r2SCAN+rVV10 gives a surface Cu atom (bonded to 8 Cu, and to 2 C of the adsorbate; 0.2 Å above the adsorbate-free surface's top heavy atom) beside intact adsorbed hexafluoroacetylacetone (enol) on bare (100)-oriented copper surface (coverage 0.99 × 10¹⁴ cm⁻²) a shortest Cu–Cu bond length of 2.48 angstrom, a largest bond length d(Cu–Cu) of 2.69 angstrom, a shortest Cu–C bond length to the adsorbate of 2.24 angstrom and a largest Cu(surface)–C(adsorbate) bond distance of 2.28 angstrom.